DFT results

| compound | system | method | remark | result |
|---|---|---|---|---|
| a-InGaZnO (In:Ga:Zn = 1:3:6) | O atom (bonded to 2 In, 1 Ga and 1 Zn; 2.70 Å from the defect) at an O vacancy holding one H (charge -1; as H on metal; the missing O was bonded to 3 In and 1 Zn; nearest metals In at 2.1 Å, Zn at 2.3 Å, In at 2.4 Å, In at 2.4 Å and In at 3.1 Å) | LAK on r²SCAN geometries | such values missed their lab check; a learned potential made the glass; it may ionize in a larger cell; metals trap two of the electrons, and in HSE06 such forms are almost never as stable as charge +1 | quadrupole coupling C_Q of ¹⁷O 2.46 MHz |
| Ge(111), with one H on each top Ge atom | reaction Ge-H* + WF6 → Ge-WF5* + HF (ligand exchange on a hydrogen-ended surface), 1.25 nm² cell | r²SCAN+rVV10 | - | length of the new W-Ge bond in the product 2.63 Å |